{"compound": "ScMnCo₄Al₂", "space_group": "#166", "method": "r2SCAN+DMFT at 600 K with a fixed double counting, paramagnetic, with an assumed rate for phonons", "resistivity at 600 K by DMFT [μΩ cm]": 216, "paramagnet's Seebeck coefficient at 600 K by DMFT [μV/K]": -16}
{"compound": "K₂In₂BiAs", "space_group": "#129", "method": "r2SCAN+rVV10", "bulk modulus [GPa]": 24}
{"compound": "Mn₄GeSi₃(10-1) surface", "space_group": "#6", "method": "r2SCAN", "surface energy [J/m2]": 1.44}
{"compound": "Mn₂GeO₄", "space_group": "#227", "method": "r2SCAN+U", "largest atomic moment [μB]": 4.22, "magnetisation [T]": 0.00, "lead of parallel spins over the best other order [meV per magnetic atom]": -56}
{"compound": "CdZnAs₄(010) surface", "space_group": "#7", "method": "r2SCAN+rVV10", "surface energy [J/m2]": 0.74}
{"compound": "Al₂S₃", "space_group": "#36", "method": "HSE06", "net magnetic moment [μB/atom]": 0.00}
{"compound": "kesterite Cu₂ZnSiTe₄", "system": "temperature: 600, bands: hse06, carriers: holes, doping: 19", "method": "r2SCAN's bands fitted to HSE06's (with spin-orbit coupling)", "band gap of the bands used, in HSE06 with spin-orbit coupling [eV]": 1.08}
{"compound": "NaAlSi₆O(CN₂)₄N₆", "space_group": "#4", "method": "PBE0", "volume [Å³/atom]": 13.5}
{"compound": "Sr(NH3)2Te", "space_group": "C2/c", "method": "DD-RSH-CAM with spin-orbit coupling", "computed excess of the least direct gap over the band gap by DD-RSH-CAM [eV]": 0.00}
{"compound": "LiHf₂S₄", "space_group": "#227", "method": "r2SCAN+rVV10, from the Fermi surface", "mean plasma frequency [eV]": 2.89}
{"compound": "Ni4Pt", "space_group": "I4/m", "system": "(231) surface", "method": "r2SCAN", "surface energy [J/m2]": 2.20}
{"compound": "Au₃Al", "space_group": "#221", "method": "r2SCAN", "net magnetic moment [μB/atom]": 0.00}
{"compound": "CuCdGe₃As₅", "space_group": "#9", "method": "HSE06", "computed band gap [eV]": 0.23}
{"compound": "Ag₂CdGeTe₄", "space_group": "#7", "method": "r2SCAN", "shear modulus [GPa]": 14, "Young's modulus [GPa]": 38}
{"compound": "CsBaCdGaTe₄", "space_group": "#15", "method": "HSE06", "net magnetic moment [μB/atom]": 0.00}
{"compound": "Ni₄VO₄(PO₄)F₂", "space_group": "#14", "method": "r2SCAN+U", "remark": "the magnetic order is undecided", "net magnetic moment [μB/atom]": 0.00}